Calculated properties

r2SCAN on HSE06 geometries predicts that an Al-vacancy complex (Al_Si–V_Si) in c-silicon (charge -1, spin 1, about D3d symmetry, nucleus: Si with 4 Si at 2.35 to 2.36 Å, 3.96 Å from the atom with the most spin, mean of 12 alike) (remark: the ground state is unsure; the isotropic part lacks core polarization) has an isotropic ²⁹Si hyperfine coupling a of -5.17 MHz and an axial ²⁹Si hyperfine coupling b (A∥ = a + 2b) of -1.46 MHz.
DD-PBE0 on HSE06 geometries gives the C-vacancy pair (C_Si–V_Si) in 4H-silicon carbide [P6₃mc] (4H polytype, charge -2, spin 1, on the hexagonal site of Si and the quasi-cubic site of Si, about C1 symmetry, nucleus: Si with 4 C at 1.83 to 1.93 Å, 3.53 Å from the atom with the most spin) (remark: the isotropic part lacks core polarization) an isotropic ²⁹Si hyperfine coupling a of 13.4 MHz and an axial ²⁹Si hyperfine coupling b (A∥ = a + 2b) of 0.17 MHz.
DD-PBE0 on HSE06 geometries predicts that the F-P pair (F_O–P_Si) in α-quartz silica (charge +1, spin 1/2, about C1 symmetry, nucleus: Si with 4 O at 1.59 to 1.68 Å, 2.97 Å from the atom with the most spin, mean of 2 alike) (remark: this charge is never the stable one; the isotropic part lacks core polarization) has an isotropic ²⁹Si hyperfine coupling a of 3.41 MHz and an axial ²⁹Si hyperfine coupling b (A∥ = a + 2b) of 0.32 MHz.
HSE06 gives Ge incorporated on the Si sublattice in beta-silicon nitride [P6₃/m] (charge -1, spin 1/2, about Cs symmetry, nucleus: Si with 4 N at 1.73 to 1.74 Å, 4.51 Å from the atom with the most spin) (remark: this charge is never the stable one; the isotropic part lacks core polarization) an isotropic ²⁹Si hyperfine coupling a of -19.1 MHz and an axial ²⁹Si hyperfine coupling b (A∥ = a + 2b) of -0.91 MHz.